[r²SCAN] antifluorite Mg2Ge (No. 225), in the Mg2Si lattice: mean NN distance = 2.744 angstrom, average distance from the Ge site to its 8 nearest neighbors = 2.744 angstrom